Calculated properties

ScMgAu2Al2 intermetallic in P-3m1 / r²SCAN / mean Bader basin volume (Sc): 11.2 Å³ / mean Bader basin volume (Mg): 6.0 Å³ / mean Bader basin volume (Au): 34.3 Å³ / mean Bader basin volume (Al): 10.5 Å³
Nb3Mo3B4 (niobium molybdenum boride) in Amm2 / r²SCAN / mean Bader basin volume (Nb): 12.2 Å³ / mean Bader basin volume (Mo): 14.3 Å³ / mean Bader basin volume (B): 10.2 Å³
BaCa2VF8 (barium calcium vanadium fluoride) in P2/m / r²SCAN+U / mean Bader basin volume (Ba): 22.6 Å³ / mean Bader basin volume (Ca): 11.9 Å³ / mean Bader basin volume (V): 11.2 Å³ / mean Bader basin volume (F): 14.6 Å³
Sc6NbTe2 (scandium niobium telluride) in P-62m / r²SCAN / mean Bader basin volume (Sc): 14.6 Å³ / mean Bader basin volume (Nb): 45.2 Å³ / mean Bader basin volume (Te): 38.8 Å³